DFT results

thermal ALD of Ir on Ir(111) from Ir(MeCp)(cod), then (CH3)2NNH2, doses: 10 Pa for 2 s then 100 Pa for 10 s, with 5 s purges, cod: 1,5-cyclooctadiene / a mean-field microkinetic model on optB88-vdW//rev-vdW-DF2 (worse than guessing on published processes) (remark: this model missed its lab check; the model has no sink for the precursor's carbon, so any that stays limits growth; no growth of Ir, with solid C favoured; that may be false, as this functional puts deposition too far uphill) / net growth per cycle of iridium at a deposition temperature of 100 °C 0.00 atoms/nm² / net growth per cycle of iridium at a deposition temperature of 200 °C 0.00 atoms/nm² / net growth per cycle of iridium at a deposition temperature of 300 °C 0.00 atoms/nm² / net growth per cycle of iridium at a deposition temperature of 400 °C 0.00 atoms/nm²